Calculated properties

compound & symmetry & case & theory & remark & result \\
\hline
Ti₃NbAl₂C₂ & P3m1, no. 156 & substitutional S on the C site (next to 3 Nb and 3 Ti), 1 out of 8 & DFT-PBE & - & lattice parameter a 3.103 Å; c lattice constant 13.88 Å; doped-site bond distance d_avg, averaged over the 6 nearest neighbours 2.297 Å; relative change in volume per atom 2.329 % \\
Hf2Nb4B2C3 & C2 & - & PET-OMat-S (machine-learned potential) & - & volume per atom 13.2 Å³/atom \\
Ge & - & B on a lattice site, 1 out of 54 & DFT (r2SCAN) & doubtful: it includes the strain energy of another functional's geometry & ΔE_sub 0.83 eV \\
ordered Hf₀.₅Ti₀.₅O₂ & Pmc2₁, no. 26 & (110) surface, 7.1 Å thin film & DFT-PBEsol & - & nearest-neighbor distance averaged over all atoms 1.864 Å; slab thickness between the outermost nuclei 5.834 Å; shortest interatomic distance d_min 1.777 Å \\